First-principles data

Task: estimate the RPBE result for an orthorhombic Cd₂GeAs₄(001) slab in Pnma, #62 (remark: on (001), C nearest to Cd, O to As and Cd).
Answer: DFT-RPBE energy of side-by-side CO₂ dissociation products 1.78 eV

Q: What does RPBE give for a tetragonal AgIn₃Sb₂Te₂(001) slab in P4̄m2, #115 (remark: on (001), C next to Ag, O to In and Te)?
A: The DFT-RPBE energy of side-by-side CO₂ dissociation products is 2.49 eV.